TiMoSe4 [P-6m2], at 6 GPa
functional: rev-vdW-DF2
density of states at the Fermi level: 0.282 states/eV per atom

KLaRu2O6 [P4/mmm]
functional: SevenNet-l3i5 (machine-learned potential)
formation energy: -1.68 eV/atom